L12 Rh3V, (111) in-plane biaxial strain of +2.4%, no out-of-plane cell relaxation | HSE06 | D(E) averaged from about 0.2 eV below to about 0.2 eV above EF: 0.387 states/eV per atom | mean magnitude of the group velocity on the Fermi surface: 7.104 10⁵ m/s
TaMo3 (Immm), +1% uniaxial strain along [001] | r²SCAN | D(E) averaged from about 0.2 eV below to about 0.2 eV above EF: 0.444 states/eV per atom | mean magnitude of the group velocity on the Fermi surface: 7.645 10⁵ m/s | energy relative to the unstrained structure: 1.404 meV/atom | uniaxial tensile stress (negative in compression): 2.769 GPa
tetragonal CdHf2Mo (P4/mmm), lattice fixed to that of Hf2MoIn | LDA | D(E) averaged from about 0.2 eV below to about 0.2 eV above EF: 0.750 states/eV per atom | mean magnitude of the group velocity on the Fermi surface: 3.879 10⁵ m/s
tetragonal Hf3Mn2Pd (P4/mmm), (110) in-plane biaxial strain of +1% | r²SCAN | D(E) averaged from about 0.2 eV below to about 0.2 eV above EF: 0.395 states/eV per atom | average of the two in-plane principal stresses (tension taken as positive): 2.744 GPa
trigonal ordered Sr0.25Ba0.75Au (P3m1) | r²SCAN | D(E) averaged from about 0.2 eV below to about 0.2 eV above EF: 0.583 states/eV per atom | isotropic shear modulus μ (Hill approximation): 7.42 GPa | VRH-averaged elastic modulus E: 19.95 GPa | elastic constant C11: 53.15 GPa | elastic constant C12: 33.56 GPa | elastic constant C13: 8.19 GPa
tetragonal Nb3Ni5Ti2 (P4/mmm) | rVV10 | D(E) averaged from about 0.2 eV below to about 0.2 eV above EF: 1.059 states/eV per atom
trigonal ReS2Se4Ta2 (P3m1) | vdW-DF2 | D(E) averaged from about 0.2 eV below to about 0.2 eV above EF: 0.812 states/eV per atom
Ge-I | PBEsol | D(E) averaged from about 0.2 eV below to about 0.2 eV above EF: 0.019 states/eV per atom | isotropic shear modulus μ (Hill approximation): 47.20 GPa | VRH-averaged elastic modulus E: 115.1 GPa | elastic constant C11: 115.0 GPa | elastic constant C12: 45.08 GPa | elastic constant C44: 57.72 GPa [measured: shear modulus 54.6 GPa, Young's modulus 132 GPa, C11 128.5 GPa (cubic, 298 K), C12 48.23 GPa (single crystal, 298 K), C44 66.66 GPa (single crystal, 298 K)]
hexagonal AsAuCa (P-6m2), ε_[1-100] = +2.4%, uniaxial | r²SCAN | D(E) averaged from about 0.2 eV below to about 0.2 eV above EF: 0.226 states/eV per atom | mean magnitude of the group velocity on the Fermi surface: 4.281 10⁵ m/s | energy relative to the unstrained structure: 3.502 meV/atom | uniaxial tensile stress (negative in compression): 2.019 GPa
tetragonal Cr2Ge2Th (I4/mmm) | r²SCAN | D(E) averaged from about 0.2 eV below to about 0.2 eV above EF: 0.378 states/eV per atom | highest spin magnetic moment among all atomic sites: 3.298 μ_B
Hf2Co2Au (P4/mbm) | r²SCAN | D(E) averaged from about 0.2 eV below to about 0.2 eV above EF: 0.897 states/eV per atom | isotropic shear modulus μ (Hill approximation): 59.78 GPa | VRH-averaged elastic modulus E: 161.0 GPa | elastic constant C11: 241.1 GPa | elastic constant C12: 132.6 GPa | elastic constant C13: 154.6 GPa
ZrIr2Si2 (I4/mmm) | LDA | D(E) averaged from about 0.2 eV below to about 0.2 eV above EF: 0.343 states/eV per atom
hexagonal PW (P6_3/mmc) | AM05 | D(E) averaged from about 0.2 eV below to about 0.2 eV above EF: 0.947 states/eV per atom | mean magnitude of the group velocity on the Fermi surface: 4.117 10⁵ m/s
Zr2BiAs (R-3m) | AM05 | D(E) averaged from about 0.2 eV below to about 0.2 eV above EF: 0.445 states/eV per atom | mean magnitude of the group velocity on the Fermi surface: 3.742 10⁵ m/s | isotropic shear modulus μ (Hill approximation): 51.03 GPa | VRH-averaged elastic modulus E: 131.5 GPa | elastic constant C11: 164.2 GPa | elastic constant C12: 59.45 GPa
LuPt3Ge (P4mm) | HSE06 | D(E) averaged from about 0.2 eV below to about 0.2 eV above EF: 0.311 states/eV per atom
tetragonal MnRh2Sc (P4/mmm) | MVS | D(E) averaged from about 0.2 eV below to about 0.2 eV above EF: 0.336 states/eV per atom | mean magnitude of the group velocity on the Fermi surface: 5.884 10⁵ m/s | spin polarization ratio near the Fermi energy: -6.52 % | highest spin magnetic moment among all atomic sites: 4.085 μ_B